According to transition-state theory on rev-vdW-DF2//r2SCAN+rVV10, (1-ethyl-1,4-cyclohexadiene)(ethylbenzene)ruthenium adsorbed on a full inhibitor layer of bis(dimethylamino)dimethylsilane (bound by SiMe2(NMe2)2 → SiC6H17N2* + ½ H2; 1.9 per nm²) on bare Ru(0001) (1.57 nm² cell) (remark: not checked against measurements; with estimated vibrations) has a 150 °C rate constant for desorption as the intact molecule, as log10(k/s⁻¹) of 12.3.
According to transition-state theory on ωB97M-V//r2SCAN+rVV10, SiHCl3 adsorbed on H-passivated Si(110) with a single H bonded to every outermost Si atom (surface cell area 1.25 nm²) (remark: not checked against measurements) has a 150 °C rate constant for desorption as the intact molecule, as log10(k/s⁻¹) of 12.9.
According to transition-state theory on optB88-vdW//r2SCAN+rVV10, WF6 adsorbed on a full inhibitor layer of acetic acid (bound by AcOH + OH* → C2H3O2* + H2O; 3.4 per nm²) on amorphous SiO2 with 4.1 OH per nm² (1.45 nm² cell) (remark: not checked against measurements; one patch of a glass that a learned potential made; the slab has a lower form; with estimated vibrations) has a 250 °C rate constant for desorption as the intact molecule, as log10(k/s⁻¹) of 11.9 and a 400 °C rate constant for desorption as the intact molecule, as log10(k/s⁻¹) of 12.8.
According to transition-state theory on rev-vdW-DF2//r2SCAN+rVV10, H2 adsorbed on amorphous Si3N4 with 4.3 NH2 and 4.3 NH per nm², carrying the product of N-H* + Ru(EtCp)2 → N-Ru(EtCp)* + EtCpH (1.16 nm² cell) (remark: not checked against measurements; one patch of a glass that a learned potential made; the precursor's own reaction is doubtful; the slab has a lower form) has a 150 °C rate constant for desorption as the intact molecule, as log10(k/s⁻¹) of 12.9, a 250 °C rate constant for desorption as the intact molecule, as log10(k/s⁻¹) of 12.9, a 350 °C rate constant for desorption as the intact molecule, as log10(k/s⁻¹) of 12.9 and a 450 °C rate constant for desorption as the intact molecule, as log10(k/s⁻¹) of 12.8.
At the transition-state theory on rev-vdW-DF2//r2SCAN+rVV10 level, MoCl5 adsorbed on a full inhibitor layer of aniline (bound by aniline + OH* → C6H6N* + H2O; 4.5 per nm²) on a-Al2O3 slab with 7.2 surface OH per nm² (surface cell area 1.11 nm²) (remark: not checked against measurements; one patch of a glass that a learned potential made; the slab has a lower form; with estimated vibrations) shows a 250 °C rate constant for desorption as the intact molecule, as log10(k/s⁻¹) of 12.5.
At the transition-state theory on optB88-vdW//r2SCAN+rVV10 level, Mo(CO)6 adsorbed on a full inhibitor layer of benzotriazole (bound by benzotriazole → C6H5N3*; 2.0 per nm²), less one molecule per cell, on bare W(110) (1.48 nm² cell) (remark: not checked against measurements; with estimated vibrations) shows a 150 °C rate constant for desorption as the intact molecule, as log10(k/s⁻¹) of 12.5.
According to transition-state theory on optB88-vdW//r2SCAN+rVV10, bis(ethylcyclopentadienyl)ruthenium adsorbed on a full inhibitor layer of pivalic acid (bound by tBuCOOH → C5H9O2* + ½ H2; 3.9 per nm²), less one molecule per cell, on bare TiN(100) (1.78 nm² cell) (remark: not checked against measurements; its electronic state is in doubt; with estimated vibrations) has a 150 °C rate constant for desorption as the intact molecule, as log10(k/s⁻¹) of 10.4, a 250 °C rate constant for desorption as the intact molecule, as log10(k/s⁻¹) of 11.9 and a 350 °C rate constant for desorption as the intact molecule, as log10(k/s⁻¹) of 12.9.
According to transition-state theory on optB88-vdW//r2SCAN+rVV10, tetrakis(ethylmethylamido)hafnium adsorbed on a full inhibitor layer of acetic acid (bound by AcOH → C2H3O2* + ½ H2; 6.7 per nm²) on bare Cu(111) slab (surface cell area 1.48 nm²) (remark: not checked against measurements; with estimated vibrations) has a 150 °C rate constant for desorption as the intact molecule, as log10(k/s⁻¹) of 12.1.